First-principles data

1. Ta8ZrNb3 [C2/m]: r²SCAN speed of sound (longitudinal, polycrystalline) 4.206 km s⁻¹, polycrystalline transverse sound velocity 1.843 km s⁻¹, θ_D from the mean sound velocity 234.6 K
2. cubic Hf4CO3 [Pm-3m]: HSE bulk elastic modulus 231 GPa